Simulation summary

[r²SCAN ΔSCF on r²SCAN+rVV10 geometries] hydroxylated monoclinic ZrO2(-111), with 4.5 bridging OH per nm², surface Zr atom (bonded to 7 O; 1.2 Å below the surface's top heavy atom; one of 3 alike) (remark: its lab check passed, but had no case like this; its calibration, in a metal, may not carry over; less sure for a transition metal in a compound): Zr 3d5/2 BE (vs. E_vac, one-point calibration to experiment) = 186.55 eV